Crystal & Method & Remark & 100 K thermal conductivity by the Allen-Feldman (AF) method [W m⁻¹ K⁻¹] & 150 K thermal conductivity by the Allen-Feldman (AF) method [W m⁻¹ K⁻¹] & 200 K thermal conductivity by the Allen-Feldman (AF) method [W m⁻¹ K⁻¹] & 250 K thermal conductivity by the Allen-Feldman (AF) method [W m⁻¹ K⁻¹] & 400 K thermal conductivity by the Allen-Feldman (AF) method [W m⁻¹ K⁻¹] & 500 K thermal conductivity by the Allen-Feldman (AF) method [W m⁻¹ K⁻¹] \\
\hline
amorphous Ti-doped HfO₂ (23 cation % Ti) & r2SCAN+rVV10 & a learned potential made the glass; this method failed its lab check; its conductivities tend to be low & 0.404 & 0.573 & 0.706 & 0.803 & 0.963 & 1.01 \\